Calculated properties

LAK on r2SCAN geometries gives an In atom (bonded to 6 O; to 5 O without the defect; 2.49 Å from the defect) at an O vacancy (charge +2; the missing O was bonded to 2 In and 2 Ga; nearest metals Ga at 2.0 Å, Ga at 2.3 Å, In at 2.5 Å, In at 2.5 Å and Ga at 3.0 Å) in melt-quenched amorphous InGaZnO4 (quench rate 3 K/ps) (remark: such values missed their lab check, which had only other elements; a learned potential made the glass) a ¹¹⁵In nuclear quadrupole coupling constant (C_Q) of -218 MHz.